Simulation summary

With v2-sregTM, we obtain for a (110) slab of CNZr4 (I4_1md, no. 109) (8.1 Å slab) a density of states within about 0.2 eV of the Fermi level of 0.829 states/eV per atom. With DFT (LDA), we obtain for CoGeHf (Pnma, no. 62) (remark: doubtful: it includes the strain energy of another functional's geometry) an energy of formation of -0.77 eV per atom.